DFT results

[r2SCAN+rVV10] orthorhombic SiNF (Pmn21, No. 31): exfoliation energy = 25.6 meV/Å^2, exfoliation energy E_exf = 59 meV atom⁻¹, monolayer ionization potential = 8.52 eV, electron affinity (EA) of a single layer = 2.54 eV, monolayer thickness between outermost atomic centers = 4.29 Å